{"compound": "surface-fluorinated (1̄11)-oriented monoclinic HfO₂ (fluorine areal density 18.3 nm⁻²)", "system": "surface F atom (bonded to 2 Hf; 0.2 Å below the adsorbate-free surface's top heavy atom) beside intact adsorbed ZrCp(NMe2)3, surface concentration Γ = 0.76 nm⁻²", "method": "HSE06 ΔSCF on r2SCAN+rVV10 geometries", "remark": "its lab check passed, but had no case like this; the surface is metastable, as it has a lower form; partly dissociated, with a bond stretched by over 18%; a bond of the surface opens", "F 1s BE (vs. E_vac of the adsorbate-free surface, one-point calibration to experiment) [eV]": 692.62}
{"compound": "clean anatase TiO₂(101)", "system": "F atom (bonded to Xe, and to Ti of the surface) of intact adsorbed XeF2, surface concentration Γ = 0.86 nm⁻²", "method": "r2SCAN ΔSCF on r2SCAN+rVV10 geometries", "remark": "its lab check passed, but had no case like this; at best metastable, as a reacted form is lower; less sure, as electrons probably drifted into a level that the hole pulls down", "F 1s BE (vs. E_vac of the adsorbate-free surface, one-point calibration to experiment) [eV]": 691.05}
{"compound": "β-Si₃N₄ (0001) covered by 6.0 F and 6.0 NH per square nanometre", "system": "surface F atom (bonded to Zr of the adsorbate; accepting 3 H bonds from N; 0.4 Å above the adsorbate-free surface's top heavy atom) beside reacted Zr(NMe2)4 (split into C6H18FN3Zr (with F from the slab, with no bond to the surface) and C2H6N (on Si)), surface concentration Γ = 0.67 nm⁻²", "method": "r2SCAN ΔSCF on r2SCAN+rVV10 geometries", "remark": "its lab check passed, but had no case like this; other products may be lower", "F 1s BE (vs. E_vac of the adsorbate-free surface, one-point calibration to experiment) [eV]": 689.67}
{"compound": "unfunctionalized (101̄0) face of ZnO in the wurtzite structure", "system": "F atom (bonded to 2 Zn of the surface) of the adsorbed product of the step WF6 → WF5* + F*, surface concentration Γ = 0.75 nm⁻²", "method": "r2SCAN ΔSCF on r2SCAN+rVV10 geometries", "remark": "its lab check passed, but had no case like this; the product may have lower forms", "F 1s BE (vs. E_vac of the adsorbate-free surface, one-point calibration to experiment) [eV]": 688.97}
{"compound": "La-doped HfO₂/SiO₂/Si(001)", "system": "added F atom (bonded to 1 Si at 1.59 Å; 0.9 Å into the amorphous SiO2 from the Si/SiO2 interface at the channel's lower face) at a Si dangling bond (backed by two Si and one O) with added F (charge 0; 0.2 Å into the amorphous SiO2 from the Si/SiO2 interface at the channel's lower face) in a stack", "method": "r2SCAN ΔSCF on HSE06 geometries", "remark": "atoms' shifts narrowly missed their lab check; one small model of the interface", "F 1s peak position in binding energy (zero at the Si VBM, one-point experimental calibration) [eV]": 685.58}